Calculated properties

- Fe4Ni5S8 (space group No. 216): r2SCAN theoretical density 4.82 g/cm^3, formation energy ΔE_cp relative to the most competing phases 19 meV/atom, cohesion energy 4.34 eV atom⁻¹, N(E_F) 0.33 per eV per atom [measured: Fe4Ni5S8 (pentlandite, Fm-3m): density 5.069 g/cm³ (X-ray density)]
- CuZr2C (space group No. 194): r2SCAN net spin moment 0.00 μB/atom
- CuMgO4H4 (space group No. 6): r2SCAN+D3 E_f -1.34 eV atom⁻¹
- AlLiS2 (space group No. 33): r2SCAN+rVV10 theoretical density 2.07 g/cm^3, formation energy ΔE_cp relative to the most competing phases -78 meV/atom, cohesion energy 4.35 eV atom⁻¹
- MnBi2S4 (space group No. 12): HSE06 calculated E_g 1.83 eV
- Al4Mo (space group No. 229): r2SCAN E_f -0.05 eV atom⁻¹
- BiI3 (space group No. 162): r2SCAN+rVV10 net spin moment 0.00 μB/atom
- CdPt2Eu2 (space group No. 71): r2SCAN largest atomic magnetic moment 6.80 μ_B, μ_0M_s 1.41 T, modulus of the electron spin polarization P(E_F) 47 %, min(E_non-FM) − E_FM 19 meV per magnetic atom